First-principles data

[PET-OMat-S (machine-learned potential)] ZrCr2AlC2 in P63/mmc, on the lattice of TiCr2AlC2: VRH shear modulus G = 137.3 GPa, polycrystalline Young's modulus (Hill) = 343.5 GPa, elastic tensor component C11 = 390.8 GPa, elastic tensor component C12 = 142.5 GPa, elastic tensor component C13 = 160.4 GPa, elastic tensor component C33 = 362.8 GPa
[SevenNet-0 (machine-learned potential)] AlMg3Pt4 in No. 139: VRH shear modulus G = 31.42 GPa, polycrystalline Young's modulus (Hill) = 87.64 GPa, elastic tensor component C11 = 175.8 GPa, elastic tensor component C12 = 95.38 GPa, elastic tensor component C13 = 141.9 GPa, elastic tensor component C33 = 181.2 GPa